First-principles data

| Crystal | Symmetry | Functional | E_form [eV/atom] |
|---|---|---|---|
| Cu5 Ta1 | P-62m | GGA-PBEsol | 0.08 |
| AgCdSeF | P4/nmm | GGA-PBEsol | -0.86 |